| Crystal | Space group | System | Method | Remark | Result |
|---|---|---|---|---|---|
| Mg3BN3 (magnesium boron nitride) | P4/mmm, no. 123 | gold substitutional on magnesium (Au_Mg) (5-fold site), site fraction 1/24 | AM05 | doubtful | net μ_spin per cell 0.000 μB; highest spin moment of any atom 0.000 μB |
| (100) Nb8Au surface | I4/mmm, no. 139 | 4.8 Å thick layer | PET-MAD-S 1.6 (machine-learned potential) | - | surface energy 2.9 J m⁻² |
| Zr8Al4CN3 | P-3m1, no. 164 | fluorine substitutional on nitrogen (F_N) (site 2 of 2), site fraction 1/9 | r2SCAN | - | density of states within about 0.4 eV of the Fermi energy 0.404 states/eV per atom |
| ZrTaO4 | P-1, no. 2 | vanadium substitutional on zirconium, site fraction 1/6 | PBEsol | - | density of states within about 0.4 eV of the Fermi energy 0.408 states/eV per atom; electron spin polarization in an energy window around EF 1.02 %; highest spin moment of any atom 1.915 μB |